Simulation summary

[SOGGA] Cd2Hg4STe5 (P3m1), +1.5% uniaxial strain along [1-100] (remark: without LO-TO splitting): maximum zone-center phonon frequency (no LO-TO splitting) = 264 1/cm